Computed values

gas-phase reaction BrF3 → BrF2 + F by CCSD(T)//PBE0-D3(BJ) (remark: not checked against measurements) → reaction enthalpy for bond cleavage at 298 K 228.2 kJ/mol
gas-phase EI fragmentation NiPr + e⁻ → [CH$_3$CHN]⁺ (rearrangement ion) + CH$_3$ + 2e⁻, parent molecule: isopropylnitrene by ωB97M-V//ωB97X-D3(BJ) (remark: not checked against measurements) → thermodynamic energy threshold E$_{thr}$ at 0 K 7.28 eV
gas-phase dissociative electron attachment e⁻ + MoCl2(NCMe)2 → MoCl(NCMe)2 + Cl⁻, NCMe: acetonitrile by ωB97M-V//ωB97X-D3(BJ) (remark: not checked against measurements) → thermodynamic energy threshold E$_{thr}$ at 0 K 1.05 eV
P42/nmc-phase ZrO$_2$ with 6.25% Sn cation substitution and uncompensated vacancies on 1.56% of the O sites, zero stress, one Zr$_{30}$Sn$_2$O$_{63}$ special quasirandom structure (SQS) by r²SCAN+rVV10 (remark: this method missed its lab check) → mean static dielectric constant at fixed strain 48.0, lowest principal clamped static permittivity ε^S 19.0, intermediate principal clamped static permittivity ε^S 60.5, largest principal static ε$_r$ at constant strain 64.5